Simulation summary

MgN2Zr [I41/amd]; a search for surface states (r2SCAN) (remark: may differ on a face or cut of like energy); calculated semilocal surface band gap: 0.64 eV
BeCdS2 [I-42d]; a search for surface states (r2SCAN) (remark: may differ on a face or cut of like energy); calculated semilocal surface band gap: 2.97 eV
Ca3Ga4O9 [P-1]; a search for surface states (r2SCAN); calculated semilocal surface band gap: 3.35 eV
ordered ZnGe0.5Si0.5P2 [I-4]; a search for surface states (r2SCAN) (remark: may differ on a face or cut of like energy); calculated semilocal surface band gap: 0.90 eV